DFT results

compound	symmetry	case	method	result
AcScTeO6	#149	+2% strain along the [0001] axis, no transverse cell relaxation	revTPSS	energy relative to the unstrained structure 2.189 meV atom⁻¹; uniaxial normal stress (compression negative) 2.896 GPa
ordered Ga0.8Al0.2P0.8As0.2	#44	+0.8% (010) biaxial strain	MACE-MPA-0 (machine-learned potential)	energy relative to the unstrained structure 1.351 meV atom⁻¹; mean biaxial stress (tension positive) 1.257 GPa
Be6S5O	P31m	+1.6% biaxial strain in the (0001) plane, other dimensions held	DFT-PBEsol	energy relative to the unstrained structure 5.272 meV atom⁻¹; mean biaxial stress (tension positive) 4.120 GPa
HfFeGa5	#123	-3.6% strain along the [100] axis, no transverse cell relaxation	PET-OMAD-S (machine-learned potential)	energy relative to the unstrained structure 12.61 meV atom⁻¹; uniaxial normal stress (compression negative) -7.526 GPa